When a-SiSrAlOx (Si:Sr:Al = 62:32:6) is calculated with r2SCAN+rVV10 (remark: a learned potential made the glass), the density is 3.125 g/cm³, the Young's modulus is 65.7 GPa, the mean coordination of the cations is 4.85, the mean bond length is 2.057 Å and the formation energy is -3.13 eV/atom.
We ran r2SCAN+rVV10 on a-NbTiOx (Nb:Ti = 54:46) (remark: a learned potential made the glass) and found that its density is 4.220 g/cm³, its Young's modulus is 92.8 GPa, its mean coordination of the cations is 5.64, its mean bond length is 1.952 Å and its formation energy is -3.03 eV/atom.
We ran r2SCAN+rVV10 on a-TiWNbOx (Ti:W:Nb = 59:27:14) (remark: a learned potential made the glass) and found that its density is 4.626 g/cm³, its Young's modulus is 69.4 GPa, its mean coordination of the cations is 5.31, its mean bond length is 1.900 Å and its formation energy is -2.86 eV/atom.
When a-ZrNbSiOx (Zr:Nb:Si = 62:32:6) is calculated with r2SCAN+rVV10 (remark: a learned potential made the glass), the density is 5.030 g/cm³, the Young's modulus is 110 GPa, the mean coordination of the cations is 6.16, the mean bond length is 2.067 Å and the formation energy is -3.33 eV/atom.